First-principles data

r²SCAN predicts that interstitial O in amorphous In-Ga oxide (In:Ga = 1:2) (at a site where it rests at charge 0 as a peroxide ion, with O bonded to Ga at 1.95 Å, In at 2.31 Å, In at 2.54 Å, and O bonded to In at 2.19 Å, In at 2.22 Å, In at 2.49 Å) (remark: a learned potential made the glass; not checked against measurements, and a related check on crystals missed; a single hole may be bound too weakly; one site in one model) has a transition level below conduction band (0/-1) of 1.56 eV, a transition level below conduction band (-1/-2) of 0.92 eV, a transition level above valence band (0/-1) of 0.27 eV and a transition level above valence band (-1/-2) of 0.91 eV.
HSE06 predicts that Li<sub>i</sub> diffusion in tetragonal rutile tin dioxide (path: the lowest for long-range travel along one line, charge +1) (remark: not checked against measurements) has a lowest principal value of the saddle's elastic dipole less the ground state's orientation average (positive if it expands the crystal) of -2.1 eV, a middle principal value of the saddle's elastic dipole less the ground state's orientation average (positive if it expands the crystal) of -1.9 eV and a highest principal value of the saddle's elastic dipole less the ground state's orientation average (positive if it expands the crystal) of 1.1 eV.
rev-vdW-DF2 gives CH<sub>3</sub>C(N)CHO on the (111) surface of copper a shortest bond from adsorbate N to surface Cu of 1.93 Å, a shortest bond from adsorbate O to surface Cu of 2.03 Å, a longest C-H bond length within the adsorbate of 1.11 Å, a longest C-C bond length within the adsorbate of 1.50 Å, a C-N bond length within the adsorbate of 1.33 Å and a C-O bond length within the adsorbate of 1.26 Å.
HSE06-D3(BJ)//r2SCAN+rVV10 predicts that the etch step *TiF2 + *O + HF(g) + HF(g) → *TiF2-F + *O-H + HF(g) (HF splitting its H-F bond over TiF2 and O, with a second HF as the proton's relay) on (110)-oriented rutile TiO<sub>2</sub> whose fluorinated surface holds 5.2 terminal and 5.2 bridging F ligands per square nanometre (site with one Ti having initial d(Ti–O) = 1.86, 1.90, 1.90, 2.02 Å and d(Ti–F) = 1.97, 1.97 Å, cell area 1.15 nm²) (remark: not checked against measurements; sensitive to the slab's thickness; the surface is metastable, as it has a lower form) has an activation barrier (from the adsorbed state) of 1.32 eV, a transition-state energy (relative to the separated reactants) of 0.74 eV and a reverse barrier (from the adsorbed products) of 0.41 eV.
r2SCAN on HSE06 geometries predicts that N at an interstitial site (N<sub>i</sub>) in 3C-silicon carbide (3C polytype, charge 0, spin 1/2, about C2v symmetry, nucleus: C with 1 N at 1.38 Å and 2 Si at 1.79 Å, with the most spin) (remark: in a test radical the isotropic part was over 25% off the all-electron value) has an isotropic ¹³C hyperfine coupling a of 119 MHz and an axial ¹³C hyperfine coupling b (A∥ = a + 2b) of 68.9 MHz.
r²SCAN predicts that O-site F in amorphous Ga-Zn mixed oxide ([Ga]:[Zn] = 1:1) (O site, d(Ga–O) = 1.83, 1.84 Å and d(Zn–O) = 1.98 Å in the defect-free cell) (remark: a learned potential made the glass; not checked against measurements; one site in one model) has a transition level below conduction band (+1/-1) of -0.36 eV.
r2SCAN+rVV10 predicts that polar Pca2₁ ZrO<sub>2</sub> containing Y on 6.25% of cation sites together with compensating O-site vacancies on 1.56% of O sites (Zr<sub>30</sub>Y<sub>2</sub>O<sub>63</sub> SQS (one configuration), (111) film strained biaxially by +1%, collective polarization reversal, anions crossing the cation planes, Pbcm-mediated) (remark: this method missed its lab check; real films switch at far lower fields) has an intrinsic coercive field from the path's steepest slope (forward) of 16.4 MV/cm and an intrinsic coercive field from the path's steepest slope (backward) of 15.0 MV/cm.
r²SCAN predicts that a free-standing (110) nanofilm (thickness 1.05 nm) of rhodium aluminide (RhAl) [#221] (thickness: 5 atomic layers, adsorbate: Cl (ordered, top side only), coverage: 8 atoms/nm²) has a height of Cl above the film's highest atom of 1.77 Å, a shortest distance from adsorbed Cl to Al of 2.44 Å, a shortest distance from adsorbed Cl to Rh of 2.50 Å and a shortest distance from adsorbed Cl to Cl of 2.98 Å.